DFT results

Compound	Symmetry	Theory	Lightness in the CIE L*a*b* color space	CIELAB red-green coordinate a*	Colour coordinate b*	C*
LaYRh	P21/c	DFT (r2SCAN)	75	5	8	9